First-principles data

HSE06+D3(BJ) gives an S vacancy with added 2 F near the interface of amorphous HfO2 on monolayer WS2 (1.5 Å into the monolayer WS2 from interface 1) (remark: one site in one model; shallow levels aren't counted; includes a wider rearrangement of the stack) a stable charge with the Fermi level at the VBM of monolayer WS2 of 2 e and a stable charge with the Fermi level at the CBM of monolayer WS2 of -2 e.